First-principles data

* BaSn3O4 (barium tin oxide) (space group P-62c): r2SCAN+D3(BJ) direction-averaged optical dielectric constant 5.625, directionally averaged long-wavelength refractive index 2.372
* TaCu2LiSeS3 (space group Cm): PBEsol direction-averaged optical dielectric constant 5.176, directionally averaged long-wavelength refractive index 2.275
* MgSrP2O7 (space group C2): PBEsol direction-averaged optical dielectric constant 2.821, directionally averaged long-wavelength refractive index 1.679
* ordered MgAl1.5Ga0.5O4 (space group R-3m): SG4 direction-averaged optical dielectric constant 3.246, directionally averaged long-wavelength refractive index 1.802, optical anisotropy Δn (ne − no) 0.035
* ordered Cd0.25Zn0.75S0.5Se0.5 (space group Cm): SOGGA (remark: doubtful) direction-averaged optical dielectric constant 6.933, directionally averaged long-wavelength refractive index 2.633
* ordered In0.2Al0.8As0.6Sb0.4 (space group C2): PBEsol (remark: doubtful) direction-averaged optical dielectric constant 11.71, directionally averaged long-wavelength refractive index 3.422
* ordered Na0.5Li2.5TeF (space group I4/mmm): PBEsol direction-averaged optical dielectric constant 4.825, directionally averaged long-wavelength refractive index 2.196, optical anisotropy Δn (ne − no) 0.043
* ordered Ba0.5Sr0.5HfO3 (space group Pm): PBEsol direction-averaged optical dielectric constant 3.077, directionally averaged long-wavelength refractive index 1.754
* TiO2 (titanium oxide) (space group P6222): PBEsol direction-averaged optical dielectric constant 3.663, directionally averaged long-wavelength refractive index 1.914, optical anisotropy Δn (ne − no) 0.036; vs experimental value: TiO2 (phase not stated): refractive index = 2.555 (single crystal, at 690.7 nm, 298 K); TiO2 (rutile, P42/mnm): electronic permittivity = 7.37 (weighted mean over directions), size of the birefringence = 0.29 (at 589 nm, uniaxial positive)
* SrAl2Te4 (strontium aluminum telluride) (space group P4/nbm): PBEsol (remark: doubtful) direction-averaged optical dielectric constant 7.968, directionally averaged long-wavelength refractive index 2.823
* YAlNb2O8 (yttrium aluminum niobium oxide) (space group C2): HLE16 direction-averaged optical dielectric constant 5.289, directionally averaged long-wavelength refractive index 2.300
* Nb4Co4SiGe3 (space group P-43m): PBEsol direction-averaged optical dielectric constant 22.57, directionally averaged long-wavelength refractive index 4.751, optical anisotropy Δn (ne − no) 0.000
* AlZnAsS (space group R3m): N12 direction-averaged optical dielectric constant 7.261, directionally averaged long-wavelength refractive index 2.695
* SrPb2TeSe2 (space group Imm2): PBEsol (remark: doubtful) direction-averaged optical dielectric constant 14.40, directionally averaged long-wavelength refractive index 3.795
* Li3Al2GaO6 (lithium aluminum gallium oxide) (space group Cm): r2SCAN direction-averaged optical dielectric constant 3.026, directionally averaged long-wavelength refractive index 1.740
* K2MgZrSe4 (potassium magnesium zirconium selenide) (space group P2/m): PBEsol (remark: doubtful) direction-averaged optical dielectric constant 7.393, directionally averaged long-wavelength refractive index 2.719
* ScGaAlInN4 (space group Pm): PBEsol direction-averaged optical dielectric constant 6.284, directionally averaged long-wavelength refractive index 2.507
* ScLiNaSbS4 (space group P2/m): PBEsol direction-averaged optical dielectric constant 8.614, directionally averaged long-wavelength refractive index 2.935
* LuAlTa2O8 (space group P2): PBEsol direction-averaged optical dielectric constant 4.756, directionally averaged long-wavelength refractive index 2.181
* AgLiTl2IBrCl2 (space group Pmm2): PBEsol direction-averaged optical dielectric constant 5.042, directionally averaged long-wavelength refractive index 2.245
* AgNb3O8 (silver niobium oxide) (space group Cm): PBEsol direction-averaged optical dielectric constant 5.564, directionally averaged long-wavelength refractive index 2.359
* Ga2MgS2Te2 (space group P1): PBEsol direction-averaged optical dielectric constant 7.371, directionally averaged long-wavelength refractive index 2.715
* Ca3HfTi2Ir3Ga3 (space group Imm2): PBEsol (remark: doubtful) direction-averaged optical dielectric constant 24.76, directionally averaged long-wavelength refractive index 4.976
* NaLiTeF6 (space group P312): PBEsol direction-averaged optical dielectric constant 2.478, directionally averaged long-wavelength refractive index 1.574
* ordered Mg0.5Zn0.25Cd0.25S (space group Cm): PBEsol direction-averaged optical dielectric constant 5.034, directionally averaged long-wavelength refractive index 2.244
* MgCd3Sn2O8 (space group Pm): r2SCAN+D3(BJ)-ATM direction-averaged optical dielectric constant 4.341, directionally averaged long-wavelength refractive index 2.084
* Pb2TiSnO6 (lead titanium tin oxide) (space group P4/mmm): PBEsol direction-averaged optical dielectric constant 7.209, directionally averaged long-wavelength refractive index 2.685, optical anisotropy Δn (ne − no) 0.030
* ordered Sc0.2In0.8N (space group I4/m): PBEsol (remark: doubtful) direction-averaged optical dielectric constant 9.907, directionally averaged long-wavelength refractive index 3.147
* Cs5AuAsP (space group R3m): PBEsol (remark: doubtful) direction-averaged optical dielectric constant 7.929, directionally averaged long-wavelength refractive index 2.816
* GaAlSiO5 (space group Cmc21): r2SCAN direction-averaged optical dielectric constant 3.206, directionally averaged long-wavelength refractive index 1.790
* PbRaTeO6 (space group P312): GAM direction-averaged optical dielectric constant 3.672, directionally averaged long-wavelength refractive index 1.916
* ordered Mg0.75Zn0.25Se (space group P-43m): SOGGA direction-averaged optical dielectric constant 5.352, directionally averaged long-wavelength refractive index 2.313, optical anisotropy Δn (ne − no) 0.000